Computed values

r2SCAN + spin-orbit coupling predicts that CB electrons in Zr2Ru3Sb2 (space group R3m) (remark: The undoped crystal's own electrons and holes change the coefficient by 10 μV/K or more up to 10¹⁹ per cm³ at 600 K and up to 10²⁰ at 900 K, and the second set's often at heavier doping and lower temperature too. Those values, of which some even have their sign reversed, hang on the gap, and on giving electrons and holes the same relaxation time. HSE06 gives these bands a gap of 1.15 eV) has a Seebeck coefficient at 900 K (doping 1e+18 per cm³) of 354 μV/K, a Seebeck coefficient at 900 K (doping 1e+19 per cm³) of 168 μV/K, a Seebeck coefficient at 900 K (doping 1e+20 per cm³) of -450 μV/K and a Seebeck coefficient at 900 K (doping 1e+21 per cm³) of -295 μV/K.
HSE06 + spin-orbit coupling gives CB electrons in TiSnO4 (space group Cmmm) a Seebeck coefficient at 900 K (doping 1e+18 per cm³) of -595 μV/K, a Seebeck coefficient at 900 K (doping 1e+19 per cm³) of -398 μV/K, a Seebeck coefficient at 900 K (doping 1e+20 per cm³) of -211 μV/K and a Seebeck coefficient at 900 K (doping 1e+21 per cm³) of -82 μV/K.
HSE06 + spin-orbit coupling gives holes in ordered In1.5Al0.5F3 (space group Fmmm) a Seebeck coefficient at 900 K (doping 1e+18 per cm³) of 672 μV/K, a Seebeck coefficient at 900 K (doping 1e+19 per cm³) of 474 μV/K, a Seebeck coefficient at 900 K (doping 1e+20 per cm³) of 277 μV/K and a Seebeck coefficient at 900 K (doping 1e+21 per cm³) of 106 μV/K.
r2SCAN + spin-orbit coupling gives holes in ordered Ga1.75Al0.25O3 (space group P-1) a Seebeck coefficient at 900 K (doping 1e+18 per cm³) of 835 μV/K, a Seebeck coefficient at 900 K (doping 1e+19 per cm³) of 636 μV/K, a Seebeck coefficient at 900 K (doping 1e+20 per cm³) of 438 μV/K and a Seebeck coefficient at 900 K (doping 1e+21 per cm³) of 241 μV/K.
r2SCAN + spin-orbit coupling predicts that holes in SrCu2GeS4 (space group P3221) has a Seebeck coefficient at 900 K (doping 1e+18 per cm³) of 693 μV/K, a Seebeck coefficient at 900 K (doping 1e+19 per cm³) of 496 μV/K, a Seebeck coefficient at 900 K (doping 1e+20 per cm³) of 303 μV/K and a Seebeck coefficient at 900 K (doping 1e+21 per cm³) of 137 μV/K.
HSE06 + spin-orbit coupling predicts that CB electrons in svyatoslavite (CAS2) has a Seebeck coefficient at 900 K (doping 1e+18 per cm³) of -548 μV/K, a Seebeck coefficient at 900 K (doping 1e+19 per cm³) of -351 μV/K and a Seebeck coefficient at 900 K (doping 1e+20 per cm³) of -167 μV/K.
r2SCAN + spin-orbit coupling predicts that holes in Ba4Ti3O10 (space group I4/mmm) has a Seebeck coefficient at 900 K (doping 1e+18 per cm³) of 842 μV/K, a Seebeck coefficient at 900 K (doping 1e+19 per cm³) of 644 μV/K, a Seebeck coefficient at 900 K (doping 1e+20 per cm³) of 446 μV/K and a Seebeck coefficient at 900 K (doping 1e+21 per cm³) of 251 μV/K.
HSE06 + spin-orbit coupling gives holes in BaSi7N10 (space group Pc) a Seebeck coefficient at 900 K (doping 1e+18 per cm³) of 764 μV/K, a Seebeck coefficient at 900 K (doping 1e+19 per cm³) of 566 μV/K, a Seebeck coefficient at 900 K (doping 1e+20 per cm³) of 368 μV/K and a Seebeck coefficient at 900 K (doping 1e+21 per cm³) of 170 μV/K.
r2SCAN + spin-orbit coupling gives CB electrons in PtGeS3 (space group C2/m) a Seebeck coefficient at 900 K (doping 1e+18 per cm³) of -540 μV/K, a Seebeck coefficient at 900 K (doping 1e+19 per cm³) of -346 μV/K, a Seebeck coefficient at 900 K (doping 1e+20 per cm³) of -181 μV/K and a Seebeck coefficient at 900 K (doping 1e+21 per cm³) of -116 μV/K.
r2SCAN + spin-orbit coupling gives holes in Cs2SnSe3 (space group C2/m) a Seebeck coefficient at 900 K (doping 1e+18 per cm³) of 785 μV/K, a Seebeck coefficient at 900 K (doping 1e+19 per cm³) of 586 μV/K, a Seebeck coefficient at 900 K (doping 1e+20 per cm³) of 388 μV/K and a Seebeck coefficient at 900 K (doping 1e+21 per cm³) of 190 μV/K.
r2SCAN + spin-orbit coupling predicts that holes in MgS2O6F2 (space group P-3) (remark: The holes are so heavy that they may hop rather than move in bands, which the calculation assumes) has a Seebeck coefficient at 900 K (doping 1e+18 per cm³) of 912 μV/K, a Seebeck coefficient at 900 K (doping 1e+19 per cm³) of 714 μV/K, a Seebeck coefficient at 900 K (doping 1e+20 per cm³) of 515 μV/K and a Seebeck coefficient at 900 K (doping 1e+21 per cm³) of 315 μV/K.
HSE06 + spin-orbit coupling gives CB electrons in tristrontium tungstate (space group C2/m) a Seebeck coefficient at 900 K (doping 1e+18 per cm³) of -735 μV/K, a Seebeck coefficient at 900 K (doping 1e+19 per cm³) of -537 μV/K, a Seebeck coefficient at 900 K (doping 1e+20 per cm³) of -342 μV/K and a Seebeck coefficient at 900 K (doping 1e+21 per cm³) of -163 μV/K.
HSE06 + spin-orbit coupling predicts that electrons in CaGa2SnO6 (space group R-3) has a Seebeck coefficient at 900 K (doping 1e+18 per cm³) of -508 μV/K, a Seebeck coefficient at 900 K (doping 1e+19 per cm³) of -312 μV/K and a Seebeck coefficient at 900 K (doping 1e+20 per cm³) of -136 μV/K.
r2SCAN + spin-orbit coupling predicts that holes in CuC2NH2Br (space group P-1) (remark: The undoped crystal's own electrons and holes change the coefficient by 10 μV/K or more up to 10¹⁹ per cm³ at 900 K, and the second set's often at heavier doping and lower temperature too. Those values hang on the gap, and on giving electrons and holes the same relaxation time. r2SCAN usually makes a gap too narrow. HSE06 gives these bands a gap of 2.04 eV) has a Seebeck coefficient at 900 K (doping 1e+18 per cm³) of 36 μV/K, a Seebeck coefficient at 900 K (doping 1e+19 per cm³) of 511 μV/K, a Seebeck coefficient at 900 K (doping 1e+20 per cm³) of 420 μV/K and a Seebeck coefficient at 900 K (doping 1e+21 per cm³) of 222 μV/K.
HSE06 + spin-orbit coupling predicts that electrons in BaSrTi2N4 (space group P4mm) has a Seebeck coefficient at 900 K (doping 1e+18 per cm³) of -561 μV/K, a Seebeck coefficient at 900 K (doping 1e+19 per cm³) of -363 μV/K and a Seebeck coefficient at 900 K (doping 1e+20 per cm³) of -167 μV/K.
HSE06 + spin-orbit coupling gives electrons in pyrite-type MgTe2 (space group Pa-3) a Seebeck coefficient at 900 K (doping 1e+18 per cm³) of -721 μV/K, a Seebeck coefficient at 900 K (doping 1e+19 per cm³) of -523 μV/K, a Seebeck coefficient at 900 K (doping 1e+20 per cm³) of -331 μV/K and a Seebeck coefficient at 900 K (doping 1e+21 per cm³) of -162 μV/K.
HSE06 + spin-orbit coupling gives holes in ScPSe2S2 (space group P-1) a Seebeck coefficient at 900 K (doping 1e+18 per cm³) of 774 μV/K, a Seebeck coefficient at 900 K (doping 1e+19 per cm³) of 576 μV/K, a Seebeck coefficient at 900 K (doping 1e+20 per cm³) of 378 μV/K and a Seebeck coefficient at 900 K (doping 1e+21 per cm³) of 189 μV/K.
r2SCAN + spin-orbit coupling predicts that CB electrons in lutetium disilicate (space group P43212) has a Seebeck coefficient at 900 K (doping 1e+18 per cm³) of -550 μV/K, a Seebeck coefficient at 900 K (doping 1e+19 per cm³) of -353 μV/K, a Seebeck coefficient at 900 K (doping 1e+20 per cm³) of -172 μV/K and a Seebeck coefficient at 900 K (doping 1e+21 per cm³) of -62 μV/K.
r2SCAN + spin-orbit coupling predicts that holes in Rb2NaHoF6 (space group I4/m) (remark: The holes are so heavy that they may hop rather than move in bands, which the calculation assumes) has a Seebeck coefficient at 900 K (doping 1e+18 per cm³) of 924 μV/K, a Seebeck coefficient at 900 K (doping 1e+19 per cm³) of 726 μV/K, a Seebeck coefficient at 900 K (doping 1e+20 per cm³) of 527 μV/K and a Seebeck coefficient at 900 K (doping 1e+21 per cm³) of 329 μV/K.
HSE06 + spin-orbit coupling predicts that CB electrons in BiAlAsO6 (space group P-31c) has a Seebeck coefficient at 900 K (doping 1e+18 per cm³) of 9 μV/K, a Seebeck coefficient at 900 K (doping 1e+19 per cm³) of 9 μV/K, a Seebeck coefficient at 900 K (doping 1e+20 per cm³) of 8 μV/K and a Seebeck coefficient at 900 K (doping 1e+21 per cm³) of 1 μV/K.
HSE06 + spin-orbit coupling gives holes in ordered Ga0.5Al0.5O (space group R-3m) a Seebeck coefficient at 900 K (doping 1e+18 per cm³) of 59 μV/K, a Seebeck coefficient at 900 K (doping 1e+19 per cm³) of 72 μV/K and a Seebeck coefficient at 900 K (doping 1e+20 per cm³) of 83 μV/K.
HSE06 + spin-orbit coupling gives holes in SnGeO4 (space group Cmmm) a Seebeck coefficient at 900 K (doping 1e+18 per cm³) of 696 μV/K, a Seebeck coefficient at 900 K (doping 1e+19 per cm³) of 498 μV/K, a Seebeck coefficient at 900 K (doping 1e+20 per cm³) of 304 μV/K and a Seebeck coefficient at 900 K (doping 1e+21 per cm³) of 139 μV/K.
r2SCAN + spin-orbit coupling predicts that CB electrons in Ga3AsSe3 (space group Cm) (remark: The undoped crystal's own electrons and holes change the coefficient by 10 μV/K or more up to 10¹⁸ per cm³ at 900 K, and the second set's often at heavier doping and lower temperature too. Those values hang on the gap, and on giving electrons and holes the same relaxation time. r2SCAN usually makes a gap too narrow. HSE06 gives these bands a gap of 1.31 eV) has a Seebeck coefficient at 900 K (doping 1e+18 per cm³) of -408 μV/K, a Seebeck coefficient at 900 K (doping 1e+19 per cm³) of -258 μV/K and a Seebeck coefficient at 900 K (doping 1e+20 per cm³) of -155 μV/K.
r2SCAN + spin-orbit coupling gives holes in Sr3Al2N4 (space group Pnna) a Seebeck coefficient at 900 K (doping 1e+18 per cm³) of 776 μV/K, a Seebeck coefficient at 900 K (doping 1e+19 per cm³) of 578 μV/K, a Seebeck coefficient at 900 K (doping 1e+20 per cm³) of 379 μV/K and a Seebeck coefficient at 900 K (doping 1e+21 per cm³) of 175 μV/K.
HSE06 + spin-orbit coupling gives electrons in Ge3TeSe2 (space group P21/m) a Seebeck coefficient at 900 K (doping 1e+18 per cm³) of -182 μV/K, a Seebeck coefficient at 900 K (doping 1e+19 per cm³) of -298 μV/K, a Seebeck coefficient at 900 K (doping 1e+20 per cm³) of -206 μV/K and a Seebeck coefficient at 900 K (doping 1e+21 per cm³) of -110 μV/K.
HSE06 + spin-orbit coupling predicts that CB electrons in Zn2OS (space group I-42d) has a Seebeck coefficient at 900 K (doping 1e+18 per cm³) of -437 μV/K, a Seebeck coefficient at 900 K (doping 1e+19 per cm³) of -245 μV/K and a Seebeck coefficient at 900 K (doping 1e+20 per cm³) of -90 μV/K.
HSE06 + spin-orbit coupling predicts that CB electrons in thenardite (anhydrous sodium sulfate) has a Seebeck coefficient at 900 K (doping 1e+18 per cm³) of -554 μV/K, a Seebeck coefficient at 900 K (doping 1e+19 per cm³) of -356 μV/K and a Seebeck coefficient at 900 K (doping 1e+20 per cm³) of -171 μV/K.
HSE06 + spin-orbit coupling gives holes in Mg3SeS2 (space group Cc) a Seebeck coefficient at 900 K (doping 1e+18 per cm³) of 782 μV/K, a Seebeck coefficient at 900 K (doping 1e+19 per cm³) of 584 μV/K, a Seebeck coefficient at 900 K (doping 1e+20 per cm³) of 386 μV/K and a Seebeck coefficient at 900 K (doping 1e+21 per cm³) of 193 μV/K.
HSE06 + spin-orbit coupling gives CB electrons in Zn2BeO3 (space group Imm2) a Seebeck coefficient at 900 K (doping 1e+18 per cm³) of -497 μV/K, a Seebeck coefficient at 900 K (doping 1e+19 per cm³) of -301 μV/K and a Seebeck coefficient at 900 K (doping 1e+20 per cm³) of -128 μV/K.
HSE06 + spin-orbit coupling predicts that CB electrons in sodium thiocarbonate (space group C2/c) has a Seebeck coefficient at 900 K (doping 1e+18 per cm³) of -685 μV/K, a Seebeck coefficient at 900 K (doping 1e+19 per cm³) of -487 μV/K, a Seebeck coefficient at 900 K (doping 1e+20 per cm³) of -291 μV/K and a Seebeck coefficient at 900 K (doping 1e+21 per cm³) of -112 μV/K.
r2SCAN + spin-orbit coupling gives holes in SO3 (space group P21/c) a Seebeck coefficient at 900 K (doping 1e+18 per cm³) of 835 μV/K, a Seebeck coefficient at 900 K (doping 1e+19 per cm³) of 636 μV/K, a Seebeck coefficient at 900 K (doping 1e+20 per cm³) of 438 μV/K and a Seebeck coefficient at 900 K (doping 1e+21 per cm³) of 243 μV/K.
r2SCAN + spin-orbit coupling predicts that holes in AgCuTiTe3 (space group C2/m) (remark: The undoped crystal's own electrons and holes change the coefficient by 10 μV/K or more up to 10¹⁹ per cm³ at 300 K, up to 10²⁰ at 600 K and up to 10²⁰ at 900 K, and the second set's often at heavier doping and lower temperature too. Those values hang on the gap, and on giving electrons and holes the same relaxation time. r2SCAN usually makes a gap too narrow. HSE06 gives these bands a gap of 0.46 eV) has a Seebeck coefficient at 900 K (doping 1e+18 per cm³) of 40 μV/K, a Seebeck coefficient at 900 K (doping 1e+19 per cm³) of 45 μV/K, a Seebeck coefficient at 900 K (doping 1e+20 per cm³) of 85 μV/K and a Seebeck coefficient at 900 K (doping 1e+21 per cm³) of 113 μV/K.